Computed values

CaF2-type uranium dinitride; HSE06; lattice constant a: 5.215 Å; density: 12.46 g/cm³; mean distance to the nearest neighbour: 2.258 Å; shortest distance between two atoms: 2.258 Å; vs experimental value: a = 5.301 Å (CaF2 type), density 11.73 g/cm³ (cubic, theoretical density)
calcium zirconium trioxide (#148), (0001) surface, film thickness 10.1 Å; HSE06; computed band gap: 4.53 eV
NbRh (#11), (010) surface, film thickness 9.1 Å; r²SCAN; work function: 4.50 eV
gamma-PdCl2 (P21/c), sheet, 2 layers; rVV10; ionization energy: 6.52 eV